DFT results

With HSE06 on r²SCAN geometries, we obtain for Pt on Si's site at the Lomer edge dislocation in Si in Fd-3m (Burgers vector 1/2⟨110⟩, line along ⟨110⟩, glide plane (001), core structure: 5/7 ring, one defect per 15.4 Å of line) (remark: the same calculation in r2SCAN missed its lab check; the crystal between the cell's cores is strongly sheared) a dislocation binding energy of the defect with charge 0, positive if attractive of 1.22 eV.